BaRuIrB2 (I-4m2)
functional: r2SCAN meta-GGA
bare conduction-electron plasma energy Ep: 3.49 eV
lowest principal unscreened plasma frequency: 1.32 eV
lowest plasmon frequency: 12.36 eV
absorptance averaged over the solar spectrum in the opaque limit: 63 %
luminous transmittance of a 10 nm thick film: 41 %
spectral extent of optical hyperbolicity: 0.36 eV

YAg3F7 (Cm)
functional: HSE06 hybrid DFT
maximum magnitude of the atomic-sphere moment μ(Ag): 0.28 μB